First-principles data

Task: estimate the transition-state theory on rev-vdW-DF2//r2SCAN+rVV10 result for the reaction O-[C4H12NSi]* + MoO2Cl2 → O-MoOCl2(O[C4H12NSi])* at a full inhibitor layer of bis(dimethylamino)dimethylsilane (bound by SiMe2(NMe2)2 + H* → SiC4H12N* + C2H7N; 1.8 per nm²) on amorphous Al2O3 with 7.2 OH per nm² (1.11 nm² cell, gas at 10 Pa) (remark: not checked against measurements; one patch of a glass that a learned potential made; the product can fall back, so it assumes a further step that takes 1 s; the slab has a lower form; with estimated vibrations).
Answer: log10 of net reaction events per site per second at 250 °C, disregarding competing reactions -7.8, log10 of net reaction events per site per second at 400 °C, disregarding competing reactions -7.5 and log10 of net reaction events per site per second at 550 °C, disregarding competing reactions -8.6